Computed values

Within r²SCAN-D4//ωB97X-D3(BJ), the gas-phase ion-pair formation e⁻ + GeMe3 → GeMe2⁺ + CH3⁻ + e⁻ (remark: not checked against measurements) is found to have a thermochemical threshold energy at 0 K of 9.91 eV.